Computed values

- HfTiAu2 [C2/m], +3.6% axial strain in the [100] direction: LDA DOS within ~0.2 eV of EF 1.001 states/eV per atom, spin polarisation in the vicinity of the Fermi level 17.50 %, max. atomic spin moment ms 0.779 μ_B
- face-centered cubic rhodium metal, +2.4% axial strain in the [111] direction: LDA DOS within ~0.2 eV of EF 1.284 states/eV per atom, Fermi velocity averaged over the Fermi surface 6.156 10⁵ m/s, E_strained − E_unstrained 12.82 meV/atom, uniaxial stress (+ tensile, − compressive) 12.32 GPa